Simulation summary

AuCs2Cl (Fm-3m) by HSEsol -> wavenumber of the lowest-lying optical phonon at the Brillouin zone centre (negative if imaginary) 54.61 cm^-1
NiCuP (F-43m) by PET-OMat-S (machine-learned potential) -> wavenumber of the lowest-lying optical phonon at the Brillouin zone centre (negative if imaginary) 182.2 cm^-1
SnHf2 (Cmmm), (100) plane strained biaxially by -1% by DFT (PBEsol) -> wavenumber of the lowest-lying optical phonon at the Brillouin zone centre (negative if imaginary) 84.37 cm^-1
TaIrGe (F-43m) by PET-OMat-S (machine-learned potential) -> wavenumber of the lowest-lying optical phonon at the Brillouin zone centre (negative if imaginary) 177.8 cm^-1, average lattice thermal conductivity at 300 K 21.45 W/(m K), isotropic average of the lattice thermal conductivity tensor at 300 K in the absence of isotopic disorder 21.89 W/(m K)
Lu3GeSe2 (Immm) by HSE06 hybrid DFT -> wavenumber of the lowest-lying optical phonon at the Brillouin zone centre (negative if imaginary) 72.13 cm^-1
WSn3S6Se2 (P3m1) by r2SCAN+rVV10 -> wavenumber of the lowest-lying optical phonon at the Brillouin zone centre (negative if imaginary) 15.50 cm^-1
SnTaTi2 (Cmcm) by HSE06 hybrid DFT -> wavenumber of the lowest-lying optical phonon at the Brillouin zone centre (negative if imaginary) 98.23 cm^-1
AlNaH4 (Cmcm) by GAM -> wavenumber of the lowest-lying optical phonon at the Brillouin zone centre (negative if imaginary) 74.62 cm^-1, orientationally averaged electronic relative permittivity ε_r,∞ 2.580, static refractive index n(0) averaged over directions 1.606